compound	space group	case	method	remark	result
V3Ru2	P4/mmm	-1% biaxial strain in the (110) plane	DFT-PBEsol	-	density of electronic states g(E) within roughly 0.2 eV on either side of the Fermi level 1.083 states/eV per atom; mean in-plane stress (negative in compression) -4.400 GPa
trigonal TiCrAlC	P-3m1	-	DFT-r2SCAN	-	density of electronic states g(E) within roughly 0.2 eV on either side of the Fermi level 0.416 states/eV per atom
trigonal TiCuB	P-3m1	-1.5% isotropic strain within the (0001) plane	DFT (LDA)	doubtful: the average over energy may be far from the value at the Fermi level itself, and can even change the other way	density of electronic states g(E) within roughly 0.2 eV on either side of the Fermi level 0.521 states/eV per atom
BeNaAgSiSe4	C2	-	DFT-r2SCAN	-	E_form -0.68 eV per atom
orthorhombic MgZnV2O6	Amm2	parallel (FM) spin order	DFT-PBEsol	-	volume 13.9 Å³ per atom
triclinic TiNbMoAl2	P-1	-	DFT (LDA)	-	density of electronic states g(E) within roughly 0.2 eV on either side of the Fermi level 0.760 states/eV per atom
TiVCSi	P-3m1	-	DFT-PBEsol	-	stiffness matrix element C33 359.7 GPa; stiffness matrix element C44 182.0 GPa; Poisson's ratio (Hill) 0.218; longitudinal wave velocity of the polycrystalline aggregate 8.812 km s⁻¹; vt (polycrystal) 5.292 km s⁻¹; elastic Debye temperature θD 765.9 K
rhombohedral KScC2O6	R-3	-	WC	-	computed Eg^dir 3.717 eV